Within rev-vdW-DF2, CoCl2* → CoCl* + Cl* on the Si-terminated CoSi2(111) surface with 5.4 CH3/nm² preadsorbed (slab area 1.12 × 10⁻¹⁴ cm² per cell) (remark: this method missed its lab check on clean surfaces' barriers; the surface itself rearranges; the layer rearranges into a lower form than its reference; the saddle has no imaginary mode on a rigid slab) is found to have an activation energy (Ea) relative to the adsorbed reactant state of 0.56 eV and a reverse barrier height, Eb,rev, from products at infinite separation on the surface of 0.95 eV.
Within r2SCAN+rVV10//rev-vdW-DF2, the dissociation of adsorbed NH3 into adsorbed NH2 and H on Ir(111) with 1.9 preadsorbed Cp ligands per nm² (slab area 1.61 × 10⁻¹⁴ cm² per cell) (remark: the same calculation in rev-vdW-DF2 missed its lab check on clean surfaces' barriers; the layer has a lower arrangement that the search missed) is found to have an activation energy (Ea) relative to the adsorbed reactant state of 1.24 eV.